* (101)-oriented CaCu4Zn2 surface in No. 139, thickness t = 3.9 Å: r2SCAN+D4 calculated band-gap energy 0.00 eV
* Cd6SSe2Te3 in No. 25, neutral Te interstitial, periodic cell with 24 atoms: GW (G0W0 from r2SCAN) calculated largest gap near EF 1.349 eV, calculated energy gap between occupied and unoccupied states 1.349 eV